| Crystal | Space group | System | Functional | Remark | Result |
|---|---|---|---|---|---|
| Zr₃PtCu₂Al₃(101̄0) surface | P6̄2m, No. 189 | t_film = 5.7 Å | r2SCAN meta-GGA | - | work function 3.27 eV |
| Cd₃Zn₂Se₂Te₃ | Cm, No. 8 | indium on the cadmium site (In(Cd)) (next to 4 Se), 1 out of 9 | r2SCAN meta-GGA | doubtful | substitution energy 1.00 eV |
| Sc₆PtSn₂ | P31m, No. 157 | neutral vacant scandium site (Va(Sc)) (14-fold site), pure-element reservoirs, 27-atom supercell | MACE-MPA-0 (machine-learned potential) | - | defect formation energy 1.81 eV |
| Hf₂WAlGa₂ | C2/m, No. 12 | - | MACE-MPA-0 (machine-learned potential) | - | bulk modulus 169 GPa |